DFT results

Within RPBE on r2SCAN geometries, one impact of a neutral 25 eV Xe atom on adsorbate-free monoclinic HfO2(-111) (impacting along the normal, in-plane distances 0.80 Å from O (1.2 Å below the top) and 1.59 Å from Hf (1.2 Å below the top), at 0 K, when the force on the projectile peaks) (remark: not checked against measurements; one trajectory, not a mean) is found to have a potential energy V (zero for the slab at rest with the projectile far away) of 13.04 eV.
One impact of a neutral 25 eV Ar atom on Si(111):H (1 H on each outermost Si) (normal incidence, impact parameter 1.72 Å to H (1.5 Å above the top) and 1.72 Å to Si (at the top), slab at 0 K, at the instant of peak force on the projectile) was studied in RPBE on r2SCAN geometries (remark: not checked against measurements; one trajectory, not a mean), where its potential energy V (zero for the slab at rest with the projectile far away) equals 17.02 eV.